Computed values

sapphire (Al2O3), silicon–vacancy complex (Si_Al–V_Al), charge -1, spin 1/2, about C1 symmetry, nucleus: Al with 6 O at 1.91 to 1.93 Å, part of the defect, 3.75 Å from the atom with the most spin by DD-PBE0 on HSE06 geometries (remark: the isotropic part lacks core polarization) -> isotropic ²⁷Al hyperfine coupling a -0.32 MHz, axial ²⁷Al hyperfine coupling b (A∥ = a + 2b) 0.37 MHz